DFT results

- gaseous SiF4(py)⁺, doublet, in loosely held pieces, cation of: tetrafluoro(pyridine)silicon: ωB97X-D3(BJ) closest Si-F distance 1.557 angstrom, internuclear separation R(Si–N) 3.607 angstrom
- amorphous SiO₂ with 4.1 OH/nm², full inhibitor layer of aniline (bound by aniline + OH* → C6H6N* + H2O), 1.45 nm² slab cell, inhibitor loading 3.4 molecules/nm²: r2SCAN+rVV10 (remark: one patch of a glass that a learned potential made; the full layer is unfavourable at 200 °C and 100 Pa; the slab has a lower form; this layer may not form) average N-Si distance in the surface bonds 1.70 angstrom, average Bader charge on each molecule's largest adsorbed fragment -0.78 e, change in the cell's dipole moment from the uninhibited surface (positive if its positive end points outward) 0.44 e Å
- gas-phase reaction Ag(NMe2) → AgH + MeN=CH2: transition-state theory on PBE0-D3(BJ) (remark: not checked against measurements) common logarithm of the unimolecular rate coefficient in the high-pressure limit (s⁻¹), 200 °C -2.9, common logarithm of the unimolecular rate coefficient in the high-pressure limit (s⁻¹), 300 °C 0.0, common logarithm of the unimolecular rate coefficient in the high-pressure limit (s⁻¹), 400 °C 2.0
- short-circuited metal-ferroelectric-metal capacitor of P4mm PbTiO₃(001) with RuO₂-terminated SrRuO₃(001) as the metal, 25 cation planes thick, ending in PbO, cubic perovskite SrRuO3 strained to fit the film, abrupt single-domain model, planes counted from the interface that the polarization points away from: r2SCAN+rVV10 (remark: not checked against measurements) local density of states at the Fermi energy in cation plane 25 0.12 per eV per cation
- N at the (101̄2)[12̄10] symmetric tilt boundary in hexagonal close-packed Ru, interstitial, 5.84 solute atoms/nm²: LAK + Landauer transport (remark: the same calculation in r2SCAN missed its lab check on pure metals' clean boundaries; may not be converged) solute-induced increase in specific grain boundary resistance 0.067 fΩ m², RA 0.617 fΩ m², mean electron reflectivity 51.9 %, Landauer conductance divided by cross-sectional area 0.8410 ×10¹⁵ S/m²
- gas-phase ion-pair formation e⁻ + SeEtCl → SeCl⁻ + C2H5⁺ + e⁻: B2GP-PLYP-D3(BJ)//ωB97X-D3(BJ) (remark: not checked against measurements) 0 K thermochemical threshold energy 8.26 eV
- β-Si₃N₄(0001) slab terminated by 6.0 NH₂ and 6.0 NH per square nanometer of surface, O atom (in C8H10O2Ru; bonded to C; one of 2 alike) of the adsorbed product of the step Ru(dmbd)(CO)3 → Ru(dmbd)(CO)2* + CO (dmbd = 2,3-dimethylbutadiene), surface coverage 0.67 nm⁻²: r2SCAN ΔSCF on r2SCAN+rVV10 geometries (remark: its lab check passed, but had no case like this; the product may have lower forms) O 1s core-level binding energy (CLBE, from the surface's pre-adsorption vacuum level, aligned to one measured peak) 536.57 eV
- gas-phase reaction Ru(C2H5)Cp(CO)2 + SiH(OSiH3)3 → RuHCp(CO)2 + Si(OSiH3)3(CH2CH3), second reactant: a molecular model of a hydride; surface modeled: silica: r2SCAN-D4//ωB97X-D3(BJ) (remark: not checked against measurements) molar reaction enthalpy Δ_rH at T = 298 K -79.1 kJ mol⁻¹
- clean W(110) surface, reaction HfCp(NMe2)3 → C11H22HfN3* + H* (by C-H scission; HfCp(NMe2)3 = (cyclopentadienyl)tris(dimethylamido)hafnium) at a full inhibitor layer of methanethiol (bound by MeSH → CH3S* + ½ H2; 8.1 per nm²), less one molecule per cell,, 1.48 nm² of surface per supercell: r2SCAN+rVV10 (remark: an unconfirmed saddle; the reference layer relaxed to a lower form) Bader partial charge on the reacting W atom in the transition-state structure 0.26 e, Bader partial charge on the reacting C atom in the transition-state structure 0.48 e, Bader partial charge on the reacting H atom in the transition-state structure -0.30 e
- Ti(NH)* → TiN* + H* on the N/Ti-terminated TiN(100) surface: RPBE//rev-vdW-DF2 (remark: the barrier may be too low, as DFT didn't follow the whole path) activation energy from the adsorbed reactant 0.77 eV
- missing oxygen atom in a low-density amorphous InGaZnO₄ network of 4.75 g/cm³, model 6 (168 atoms/cell): r2SCAN + transition-state theory (remark: a learned potential made the glass; not checked against measurements) log10 of the defect diffusion coefficient in cm²/s at 100 °C, with the Fermi level at the CBM and trapping at charge 0 -23.9, log10 of the defect diffusion coefficient in cm²/s at 200 °C, with the Fermi level at the CBM and trapping at charge 0 -19.1, log10 of the defect diffusion coefficient in cm²/s at 300 °C, with the Fermi level at the CBM and trapping at charge 0 -15.9, log10 of the defect diffusion coefficient in cm²/s at 400 °C, with the Fermi level at the CBM and trapping at charge 0 -13.6
- Si2N2O in Cmc21, interstitial Zn, in the lowest form on its migration path: r2SCAN (remark: not checked against measurements) P_min (q = 0), lowest principal value of the elastic dipole tensor P_ij (P > 0 for expansion) 8.9 eV, P_2 (q = 0), elastic dipole tensor eigenvalue with P_1 ≤ P_2 ≤ P_3 (positive for expansion) 10.2 eV, elastic dipole tensor, max. principal value (q = 0, > 0 for expansion) 12.6 eV
- a single Al adatom on Cu(100): r2SCAN+rVV10 (remark: this method missed its lab check on barriers) hopping barrier along the easiest diffusion direction 0.562 eV, surface exchange barrier 0.797 eV
- missing O atom with N added, near the boundary of amorphous HfO₂ on amorphous InGaZn₄O₇, 6.7 Å from interface 1 on the amorphous InGaZn₄O₇ side: TASK (remark: one site in one model; a metastable level in HSE06; the glass itself may hold the carrier; the same calculation in HSE06 missed its lab check) 0/-1 CTL referenced to the VBM of amorphous InGaZn₄O₇ 0.75 eV
- pair of neutral Ar and Bi atoms in vacuum, lowest-energy electronic solution found, vs. two non-interacting atoms: scalar-relativistic CCSD(T) (remark: not checked against measurements; lacks spin-orbit coupling, which matters here) interaction potential at an internuclear distance of 1 Å 194.3 eV, interaction potential at an internuclear distance of 1.1 Å 132.9 eV, interaction potential at an internuclear distance of 1.2 Å 92.15 eV, interaction potential at an internuclear distance of 1.3 Å 64.23 eV, interaction potential at an internuclear distance of 1.4 Å 44.85 eV, interaction potential at an internuclear distance of 1.5 Å 31.37 eV
- gaseous CH2CN, name: cyanomethyl radical: ωB97X-D3(BJ) r(C–H) 1.081 angstrom, d(C–C) 1.386 angstrom, r(C–N) 1.163 angstrom
- the gas-phase dissociative ionization e⁻ + RuBr → Ru⁺ + Br + 2 e⁻: B2GP-PLYP-D3(BJ)//ωB97X-D3(BJ) (remark: not checked against measurements; includes a large, rough spin-orbit shift; an atom's spin-orbit lowering may be too small) 0 K thermochemical threshold energy 10.39 eV
- MgO (magnesium oxide), magnesium-vacancy-assisted migration of magnesium-site sodium, path: the lowest for long-range travel, charge -3: HSE06 (remark: the pair may not be bound; a rival form or path lies close; not checked against measurements) lowest eigenvalue of the saddle-point elastic dipole tensor relative to the orientation-averaged ground state (positive for lattice expansion) -2.0 eV, middle eigenvalue of ΔP = P_saddle − ⟨P_ground state⟩, with ⟨ ⟩ the average over orientations (positive for lattice expansion) -1.9 eV, maximum eigenvalue of the elastic dipole difference P_saddle − ⟨P_gs⟩, with ⟨ ⟩ the average over orientations (positive = expansive) 15.6 eV
- Si(100) (2×1) dimer surface, one OH and one H per dimer, OH on the same-side atom of successive dimers, reaction O-H* + GaMe3 → O-GaMe2* + CH4 (first ligand exchange), slab model with a 1.18 nm² lateral cell: r2SCAN+rVV10 transition-state interatomic distance of the H–C bond made in the reaction 1.46 angstrom, transition-state interatomic distance of the Ga–O bond made in the reaction 2.07 angstrom, transition-state interatomic distance of the O–H bond broken in the reaction 1.19 angstrom, transition-state interatomic distance of the Ga–C bond broken in the reaction 2.16 angstrom, lower bound on the magnitude of the imaginary frequency at the transition state 1158 cm^-1
- adsorbed TiI₄ on amorphous HfO₂ at an OH coverage of 6.7 groups per nm², molecularly adsorbed at 0.84 per nm²: r2SCAN+rVV10 (remark: one small patch, and a learned potential made the glass) surface preparation energy (distortion to the adsorption geometry) 1.55 eV, adsorbate deformation energy 1.71 eV, adsorbate-slab interaction energy, excluding deformation energies -5.44 eV, change in nonlocal dispersion energy on adsorption -0.70 eV, ΔE_ZPE on adsorption 0.01 eV, highest adsorbate harmonic frequency 322 cm^-1
- the aqueous equilibrium [SiO2(OH)2]²⁻ + C2H4O3 ⇌ [SiO(C2H2O3)(OH)2]²⁻ + H2O, ligand, in any protonation state: glycolate: PBE0-D3(BJ)/SMD//B3LYP-D4 with no outer waters (remark: not checked against measurements, and ωB97M-V/SMD's mean absolute error on binding constants is 8.1 log units) logarithm of the equilibrium constant (log_10 K) at 25 °C 15.6
- the gas-phase dissociation WOCl4(AsH3) → WOCl3(AsH3) + Cl: r2SCAN-D4//ωB97X-D3(BJ) (remark: not checked against measurements) dissociation energy at 0 K 2.80 eV
- clean (101̄0) surface of AlN, Cl atom (in AlCl2; bonded to Al) of reacted AlCl3 (split into AlCl2 (on Al and N) and Cl (on Al)), surface coverage 1.08 nm⁻²: PBEsol ΔSCF on r2SCAN+rVV10 geometries (remark: its lab check passed, but had no case like this; other products may be lower) Cl 2p3/2 core-level binding energy (CLBE, from the surface's pre-adsorption vacuum level, aligned to one measured peak) 204.74 eV
- clean (110) surface of RuAl, recoil ejection of Al from the surface, kick along the outward normal to the Al atom, which has 6 Al-Ru and 4 Al-Al bonds to the surface and lies 0.01 Å below the highest atom, 1.00 nm² cell at 0 K, one trajectory after a recoil of 7.821 eV: r2SCAN molecular dynamics restoring force F acting on the recoiling Al atom at 7.29 fs 1.62 eV/Å, restoring force F acting on the recoiling Al atom at 15 fs 2.34 eV/Å, restoring force F acting on the recoiling Al atom at 22 fs 2.62 eV/Å, restoring force F acting on the recoiling Al atom at 31.51 fs 2.15 eV/Å, restoring force F acting on the recoiling Al atom at 42.53 fs 1.48 eV/Å, restoring force F acting on the recoiling Al atom at 52.99 fs 1.19 eV/Å